According to PBEsol ΔSCF on r²SCAN+rVV10 geometries, a C atom (in a molecule with no bond to the surface; bonded to 2 H and 2 C; one of 2 alike) of intact adsorbed BuOH on α-cristobalite SiO2(101) with 4.9 single silanols per nm² (coverage 0.61 per nm²) (remark: not checked against measurements) has a core-level C 1s binding-energy shift (relative to C bonded to 2 H and 2 C in gaseous BuOH, 1.52 and 1.52 Å from its heavy neighbours) of -0.19 eV.